{"compound": "vitreous As2Se3", "system": "reaction As-As + HF → As-F + H-As of one molecule with one As-As bond, one bond chosen as typical (2.51 Å), attacked As coordinated by 2 Se and 1 As, leaving As by 2 Se and 1 As, angles to the bond 94°, 101°", "method": "r²SCAN+rVV10", "remark": "a learned potential made the glass; the highest of 3 saddles; a higher saddle may lie on the way", "zero-point vibrational energy (ZPVE) correction to the saddle-point energy relative to the free molecule and the gas-free glass [eV]": -0.01}
{"compound": "vitreous Si4O5N2", "system": "reaction Si-O + HCl → Si-Cl + H-O of one molecule with one Si-O bond, site selected as typical, Si–O distance 1.62 Å, first shell of 3 O and 1 N for the attacked Si and 2 Si for the leaving O, Si–O–Si = 124°", "method": "r²SCAN+rVV10", "remark": "a learned potential made the glass; the attacked bond doesn't fully break", "zero-point vibrational energy (ZPVE) correction to the saddle-point energy relative to the free molecule and the gas-free glass [eV]": 0.11, "ZPE(products) − ZPE(free reactant molecule) − ZPE(empty glass) [eV]": 0.15}
{"compound": "bare NiO(100)", "system": "ligand transfer O* + SOCl2 → O-SOCl* + Cl*, which hands Cl to a top Ni atom (originally bonded to 5 O), 1.38 nm² cell", "method": "r²SCAN+rVV10", "remark": "the saddle covers only a later part of the step; the saddle may be that of another motion", "change in zero-point energy from the separated reactants to the transition state [eV]": 0.05}
{"compound": "OH/NH-terminated β-Si3N4(0001) (6.0 and 6.0 nm⁻², respectively)", "system": "reaction O-H* + WF6 → O-WF5* + HF (first ligand exchange), lateral cell size 1.50 nm²", "method": "r²SCAN+rVV10", "ΔE_ZPE of the TS, referenced to infinitely separated reactants [eV]": -0.06, "ZPE correction to the reaction energy from separated reactants to separated products [eV]": -0.09}